DFT results

compound  system  method  remark  result
gaseous RuOF4⁺  doublet, cation of: tetrafluorooxoruthenium  ωB97X-D3(BJ)  -  Hirshfeld charge on the Ru atom 1.27 e; Hirshfeld charge on the O atom 0.05 e; Hirshfeld charge on each F atom -0.08 e; Hirshfeld spin population on the Ru atom 0.69; Hirshfeld spin population on the O atom -0.10; Hirshfeld spin population on each F atom 0.10
gaseous Ru(CO)4(PF3)  name: tetracarbonyl(trifluorophosphine)ruthenium  ωB97X-D3(BJ)  -  Hirshfeld charge on the Ru atom 0.11 e; least positive Hirshfeld charge on one carbonyl ligand -0.06 e; most positive Hirshfeld charge on one carbonyl ligand 0.01 e; Hirshfeld charge on the trifluorophosphine ligand -0.04 e
gaseous RuCl3(NH2)⁻  quartet, anion of: amidotrichlororuthenium  ωB97X-D3(BJ)  a ground state's spin is unsure  Hirshfeld charge on the Ru atom 0.37 e; least positive Hirshfeld charge on one Cl atom -0.41 e; most positive Hirshfeld charge on one Cl atom -0.36 e; Hirshfeld charge on the amido ligand -0.23 e; Hirshfeld spin population on the Ru atom 2.38; lowest Hirshfeld spin population on one Cl atom 0.12
gaseous Ru(PhEt)⁻  quartet, anion of: (ethylbenzene)ruthenium  ωB97X-D3(BJ)  -  Hirshfeld charge on the Ru atom -0.37 e; Hirshfeld charge on the ethylbenzene ligand -0.63 e; Hirshfeld spin population on the Ru atom 2.77; Hirshfeld spin population on the ethylbenzene ligand 0.22
gaseous RuOI  name: iodooxoruthenium  ωB97X-D3(BJ)  a ground state's spin is unsure  Hirshfeld charge on the Ru atom 0.51 e; Hirshfeld charge on the O atom -0.31 e; Hirshfeld charge on the I atom -0.20 e; Hirshfeld spin population on the Ru atom 2.36; Hirshfeld spin population on the O atom 0.55; Hirshfeld spin population on the I atom 0.08
gaseous RuI(CO)4⁺  singlet, cation of: tetracarbonyliodoruthenium  ωB97X-D3(BJ)  -  Hirshfeld charge on the Ru atom 0.39 e; Hirshfeld charge on the I atom 0.02 e; least positive Hirshfeld charge on one carbonyl ligand 0.14 e; most positive Hirshfeld charge on one carbonyl ligand 0.16 e
gaseous Ru(CO)3(NH3)⁺  doublet, cation of: amminetricarbonylruthenium  ωB97X-D3(BJ)  -  Hirshfeld charge on the Ru atom 0.39 e; least positive Hirshfeld charge on one carbonyl ligand 0.06 e; most positive Hirshfeld charge on one carbonyl ligand 0.11 e; Hirshfeld charge on the ammine ligand 0.33 e; Hirshfeld spin population on the Ru atom 0.97; lowest Hirshfeld spin population on one carbonyl ligand 0.00
gaseous RuO3F2⁺  doublet, rearranged, cation of: difluorotrioxoruthenium  ωB97X-D3(BJ)  -  Hirshfeld charge on the Ru atom 1.08 e; least positive Hirshfeld charge on one O atom -0.02 e; most positive Hirshfeld charge on one O atom 0.11 e; Hirshfeld charge on each F atom -0.14 e; Hirshfeld spin population on the Ru atom -0.10; lowest Hirshfeld spin population on one O atom -0.05
gaseous Ru(PMe3)⁻  doublet, anion of: (trimethylphosphine)ruthenium  ωB97X-D3(BJ)  -  Hirshfeld charge on the Ru atom -0.73 e; Hirshfeld charge on the trimethylphosphine ligand -0.27 e; Hirshfeld spin population on the Ru atom 0.99; Hirshfeld spin population on the trimethylphosphine ligand 0.02
gaseous RuCl2(CO)  name: carbonyldichlororuthenium  ωB97X-D3(BJ)  -  Hirshfeld charge on the Ru atom 0.53 e; Hirshfeld charge on each Cl atom -0.27 e; Hirshfeld charge on the carbonyl ligand 0.01 e; Hirshfeld spin population on the Ru atom 1.78; Hirshfeld spin population on each Cl atom 0.12; Hirshfeld spin population on the carbonyl ligand -0.02
gaseous RuCp(CO)⁺  singlet, cation of: carbonyl(cyclopentadienyl)ruthenium  ωB97X-D3(BJ)  -  Hirshfeld charge on the Ru atom 0.52 e; Hirshfeld charge on the cyclopentadienyl ligand 0.38 e; Hirshfeld charge on the carbonyl ligand 0.10 e
gaseous RuMe  name: methylruthenium  ωB97X-D3(BJ)  -  Hirshfeld charge on the Ru atom 0.23 e; Hirshfeld charge on the methyl ligand -0.23 e; Hirshfeld spin population on the Ru atom 2.93; Hirshfeld spin population on the methyl ligand 0.07
gaseous Ru(NMe2)3⁻  singlet, anion of: tris(dimethylamido)ruthenium  ωB97X-D3(BJ)  -  Hirshfeld charge on the Ru atom 0.20 e; Hirshfeld charge on each dimethylamido ligand -0.40 e
gaseous Ru(allyl)(cod)⁺  singlet, cation of: (allyl)(1,5-cyclooctadiene)ruthenium  ωB97X-D3(BJ)  -  Hirshfeld charge on the Ru atom 0.51 e; Hirshfeld charge on the allyl ligand 0.14 e; Hirshfeld charge on the 1,5-cyclooctadiene ligand 0.35 e
gaseous RuOBr⁻  quintet, anion of: bromooxoruthenium  ωB97X-D3(BJ)  -  Hirshfeld charge on the Ru atom 0.12 e; Hirshfeld charge on the O atom -0.57 e; Hirshfeld charge on the Br atom -0.54 e; Hirshfeld spin population on the Ru atom 3.22; Hirshfeld spin population on the O atom 0.65; Hirshfeld spin population on the Br atom 0.13
gaseous RuO2Br⁻  singlet, anion of: bromodioxoruthenium  ωB97X-D3(BJ)  -  Hirshfeld charge on the Ru atom 0.32 e; Hirshfeld charge on each O atom -0.45 e; Hirshfeld charge on the Br atom -0.43 e
gaseous Ru(acac)3  name: tris(acetylacetonato)ruthenium  ωB97X-D3(BJ)  -  Hirshfeld charge on the Ru atom 0.57 e; least positive Hirshfeld charge on one acetylacetonato ligand -0.20 e; most positive Hirshfeld charge on one acetylacetonato ligand -0.18 e; Hirshfeld spin population on the Ru atom 0.82; lowest Hirshfeld spin population on one acetylacetonato ligand 0.04; highest Hirshfeld spin population on one acetylacetonato ligand 0.07
gaseous RuO2(OH)⁺  singlet, cation of: hydroxodioxoruthenium  ωB97X-D3(BJ)  -  Hirshfeld charge on the Ru atom 1.11 e; Hirshfeld charge on each lone O on the central Ru -0.09 e; Hirshfeld charge on the hydroxo ligand 0.07 e
gaseous Ru(CO)3(CNMe)⁺  doublet, cation of: tricarbonyl(methyl isocyanide)ruthenium  ωB97X-D3(BJ)  -  Hirshfeld charge on the Ru atom 0.35 e; least positive Hirshfeld charge on one carbonyl ligand 0.10 e; most positive Hirshfeld charge on one carbonyl ligand 0.12 e; Hirshfeld charge on the methyl isocyanide ligand 0.30 e; Hirshfeld spin population on the Ru atom 0.98; lowest Hirshfeld spin population on one carbonyl ligand 0.00
gaseous Ru(allyl)Cl(CO)⁻  doublet, anion of: (allyl)(carbonyl)chlororuthenium  ωB97X-D3(BJ)  -  Hirshfeld charge on the Ru atom 0.24 e; Hirshfeld charge on the allyl ligand -0.43 e; Hirshfeld charge on the Cl atom -0.51 e; Hirshfeld charge on the carbonyl ligand -0.30 e; Hirshfeld spin population on the Ru atom 0.99; Hirshfeld spin population on the allyl ligand 0.02
gaseous RuMeF⁻  quartet, anion of: fluoro(methyl)ruthenium  ωB97X-D3(BJ)  a structure keeps a stray imaginary mode  Hirshfeld charge on the Ru atom -0.07 e; Hirshfeld charge on the methyl ligand -0.45 e; Hirshfeld charge on the F atom -0.48 e; Hirshfeld spin population on the Ru atom 2.82; Hirshfeld spin population on the methyl ligand 0.07; Hirshfeld spin population on the F atom 0.11
gaseous Ru(C6H6)⁻  quartet, anion of: (benzene)ruthenium  ωB97X-D3(BJ)  -  Hirshfeld charge on the Ru atom -0.38 e; Hirshfeld charge on the benzene ligand -0.61 e; Hirshfeld spin population on the Ru atom 2.79; Hirshfeld spin population on the benzene ligand 0.21
gaseous RuMeF⁺  quartet, cation of: fluoro(methyl)ruthenium  ωB97X-D3(BJ)  -  Hirshfeld charge on the Ru atom 1.00 e; Hirshfeld charge on the methyl ligand 0.16 e; Hirshfeld charge on the F atom -0.16 e; Hirshfeld spin population on the Ru atom 2.71; Hirshfeld spin population on the methyl ligand 0.02; Hirshfeld spin population on the F atom 0.27
gaseous RuBr(CO)2  name: bromodicarbonylruthenium  ωB97X-D3(BJ)  -  Hirshfeld charge on the Ru atom 0.38 e; Hirshfeld charge on the Br atom -0.30 e; least positive Hirshfeld charge on one carbonyl ligand -0.05 e; most positive Hirshfeld charge on one carbonyl ligand -0.03 e; Hirshfeld spin population on the Ru atom 0.99; Hirshfeld spin population on the Br atom 0.01